{"compound": "IrPS", "space_group": "P213", "system": "+1.2% uniaxial strain along [001]", "method": "GGA-PBEsol", "calculated lowest direct bandgap [eV]": 2.269}
{"compound": "ordered LiCl0.5Br0.5", "space_group": "P-4m2, no. 115", "method": "DD-r2SCANH", "calculated lowest direct bandgap [eV]": 8.428}
{"compound": "ordered BaAs0.5P3.5", "space_group": "P1, no. 1", "method": "HSE06", "calculated lowest direct bandgap [eV]": 1.533}
{"compound": "Cr1 Se4 Te2 W2", "space_group": "P3m1, no. 156", "system": "under uniaxial strain of -3.6% in the [0001] direction, other dimensions fixed", "method": "HSE06", "remark": "not the ground state; doubtful", "calculated lowest direct bandgap [eV]": 1.190}